Computed values

- β-Si3N4 [P63/m], C on N's site next to Mg on Si's site: r²SCAN (remark: C_N–Mg_Si can rearrange into a lower defect) pairing energy (C_N[+] + Mg_Si[0] ⇌ (C_N-Mg_Si)[+], isolated defects minus complex) 0.67 eV, pairing energy (C_N[+] + Mg_Si[−] ⇌ (C_N-Mg_Si)[0], isolated defects minus complex) 0.99 eV, pairing energy (C_N[0] + Mg_Si[−] ⇌ (C_N-Mg_Si)[−], isolated defects minus complex) 0.23 eV, pairing energy (C_N[0] + Mg_Si[2−] ⇌ (C_N-Mg_Si)[2−], isolated defects minus complex) -0.74 eV, pairing energy (C_N[−] + Mg_Si[2−] ⇌ (C_N-Mg_Si)[3−], isolated defects minus complex) -2.10 eV
- Cd4 Se3 Te1 [P-43m], V_Te, at the allowed chemical potentials that minimize its formation energy: r2SCAN+rVV10 with HSE06 band edges ΔHf (EF = E_VBM + Eg/2) 1.38 eV
- sodium hexahydroxostannate(IV) [R-3]: r2SCAN+rVV10 computed 1L band gap 4.74 eV, computed monolayer direct band gap 4.77 eV, computed monolayer band gap with spin-orbit coupling 4.74 eV
- Ga2 Ge1 O5 [Pnnm], V_Ga[0], Wyckoff position 4g (0.13, 0.36, 0), Ga-rich limit: r²SCAN ΔEf 9.72 eV
- NiB4O7 [Cmcm]: r2SCAN+U E_hull 5 meV per atom, crystal density 3.97 g/cm3
- Pt1 Sn1 Te4 [P2/m]: r2SCAN+rVV10 exfoliation energy (E_exf) 23.9 meV/Å^2, exfoliation energy per atom 116 meV per atom, exfoliation energy E_exf referenced to a more stable stacking sequence 24.6 meV/Å^2
- C5 Hf4 Ta1 (10-11) surface [R-3m], top layer C, then Hf, C, Hf, C and Ta and, on the other side, top layer Hf, then C, Hf, C and Ta: r²SCAN mean surface energy γ 3.81 J m⁻², directionally averaged mean tensile surface stress f -0.2 N/m
- Al1 F6 In1 V1 (2-1-14) surface [P312], top layer F, then InAlVF4, from the bulk band edges: r2SCAN+U IP 4.77 eV
- Al1 In1 O3 [P6_3/mmc], V_Al: r2SCAN with HSE06 band edges (remark: further charges may be stable) number of singly occupied orbitals in the +2 charge state 3, number of singly occupied orbitals in the 0 charge state 3, number of singly occupied orbitals in the -2 charge state 1, number of singly occupied orbitals in the -3 charge state 0.00
- BaLaAuSeS2 [Cmcm], F on S's site: r2SCAN+rVV10 with HSE06 band edges (remark: further charges may be stable) (+/−) thermodynamic transition level above the valence band edge 1.46 eV, (+/−) thermodynamic transition level below the conduction band edge 0.97 eV
- gurimite (barium orthovanadate), H_i, at the allowed chemical potentials that minimize its formation energy: r2SCAN with HSE06 band edges (remark: further charges may be stable) ΔHf (EF = E_VBM + Eg/2) 0.47 eV
- Rb2CrF5 [Pnma], (101) surface, ending in Rb over 2 F, from the bulk band edges: HSE conduction band minimum below the vacuum level 1.04 eV